Calculated properties

[PBE+U] Ba2CrO4 (Pnma): ΔHf = -2.77 eV atom⁻¹
[r2SCAN] C1 Ge5 Sn4 (R3m) (remark: doubtful: it includes the strain energy of another functional's geometry): ΔHf = 0.42 eV atom⁻¹
[PBE] Ag3 Cu1 I4 (R-3m): ΔHf = -0.20 eV atom⁻¹
[PBE] ScAlN2 (Pmmn): ΔHf = -1.48 eV atom⁻¹
[r²SCAN+D3(BJ)] Al1 As2 B4 N3 (Cm): ΔHf = -0.39 eV atom⁻¹
[MACE-MPA-0 (machine-learned potential)] CoPt2Cu (P2/m): ΔHf = -0.04 eV atom⁻¹
[LDA] Nb2 S8 Sn1 Ti1 (P3m1) (remark: doubtful: it includes the strain energy of another functional's geometry): ΔHf = -1.16 eV atom⁻¹
[PBEsol] Hf2ZrNbO8 (Pmm2) (remark: doubtful: it includes the strain energy of another functional's geometry): ΔHf = -3.44 eV atom⁻¹
[PBEsol] Ge2 Ti1 V1 (Cmmm): ΔHf = -0.34 eV atom⁻¹
[WC] Mg2HfSnO6 (P4/mmm) (remark: doubtful: it includes the strain energy of another functional's geometry): ΔHf = -2.10 eV atom⁻¹
[PBE] ordered W0.5Mo0.5O3 (P4/mmm): ΔHf = -2.01 eV atom⁻¹
[r²SCAN+D3(BJ)] Al4TeSeS2 (P3m1), P3m1 order with 0% unlike pairs (remark: doubtful: it includes the strain energy of another functional's geometry): ΔHf = -0.78 eV atom⁻¹
[PET-OMat-S (machine-learned potential)] Fe3 Pb4 Ru1 (R3): ΔHf = 0.56 eV atom⁻¹
[WC] Ba1 H4 Pb1 (P-6m2) (remark: doubtful: it includes the strain energy of another functional's geometry): ΔHf = -0.13 eV atom⁻¹
[SevenNet-l3i5 (machine-learned potential)] rhombohedral BiAlO3 (R3c): ΔHf = -2.09 eV atom⁻¹
[r2SCAN] Co1 Pd1 (P3m1) (remark: doubtful: it includes the strain energy of another functional's geometry): ΔHf = 0.04 eV atom⁻¹
[PBE] Fe1 O3 Y1 (Pm-3m): ΔHf = -2.19 eV atom⁻¹
[rev-vdW-DF2] C5 Ge3 Sn4 Ta4 (P3m1): ΔHf = 0.41 eV atom⁻¹
[PET-OMAD-S (machine-learned potential)] InGa2Al3N6 (P3m1): ΔHf = -0.90 eV atom⁻¹
[PBEsol] Ta2VRu3Si3 (Amm2): ΔHf = -0.62 eV atom⁻¹
[LDA] Al1 Ga1 In1 Sb3 (Cm) (remark: doubtful: it includes the strain energy of another functional's geometry): ΔHf = -0.08 eV atom⁻¹
[PBE] B-type Sc2O3 (remark: doubtful: it includes the strain energy of another functional's geometry): ΔHf = -3.48 eV atom⁻¹; vs measured: Sc2O3 (Ia-3): formation enthalpy -1909.9 kJ/mol (298 K)
[PBEsol+D3(BJ)] CsInBrF2 (Imm2) (remark: doubtful: it includes the strain energy of another functional's geometry): ΔHf = -2.24 eV atom⁻¹
[r²SCAN+rVV10] C2 Hf1 Ta1 (Cm) (remark: doubtful: it includes the strain energy of another functional's geometry): ΔHf = -1.00 eV atom⁻¹